DFT (LDA) run on rock-salt LuBi in Fm-3m finished: density of states within about 0.2 eV of the Fermi energy = 0.152 states/eV per atom, mean magnitude of the group velocity on the Fermi surface = 7.064 10⁵ m/s
DFT (PBE) run on monoclinic YGa2Sc9N12 (yttrium gallium scandium nitride) in C2/m finished: crystallographic density Dx = 4.784 g/cm3, average distance from each atom to its closest neighbor = 2.210 Å, lattice parameter along the a axis = 9.039 Å, lattice parameter b = 9.091 Å, lattice parameter c = 7.134 Å, cell angle beta (conventional cell) = 108.5 °
vdW-DF-C09 run on trigonal Al6P5As in P3m1, neutral missing phosphorus atom (site 2 of 5), 48 atoms per supercell (remark: doubtful: the moment doesn't fit the electron count, so bands are partly filled on this k-mesh) finished: total spin magnetic moment of the cell = 0.778 μ_B, highest spin magnetic moment among all atomic sites = 0.135 μ_B
DFT (PBE) run on tetragonal rutile VO2, (001) surface, film 5.7 angstroms in thickness finished: density of states within about 0.2 eV of the Fermi energy = 0.494 states/eV per atom, degree of spin polarisation around EF = 99.21 %, highest spin magnetic moment among all atomic sites = 1.122 μ_B
PBE+D3(BJ) run on trigonal WNbSe2Te2 in P3m1 finished: density of states within about 0.4 eV of the Fermi energy = 0.469 states/eV per atom
optB88-vdW+U run on trigonal ordered Mg0.5Zn0.5O in P3m1, neutral missing zinc atom, (0001)-oriented, in-plane biaxial strain of +2%, supercell size 36 atoms finished: total spin magnetic moment of the cell = 2 μ_B, highest spin magnetic moment among all atomic sites = 0.254 μ_B
HSE06@PBE run on wurtzite ZnSe in P63mc, (10-10) surface, film 13.8 angstroms in thickness finished: calculated energy band gap = 2.66 eV; vs experimental value: bulk ZnSe (wurtzite, P63mc): band gap = 2.83 eV (300 K)
DFT (PBEsol) run on monoclinic intermetallic CaAgZn in C2/m, (001) surface, film 10.6 angstroms in thickness finished: density of states within about 0.2 eV of the Fermi energy = 0.589 states/eV per atom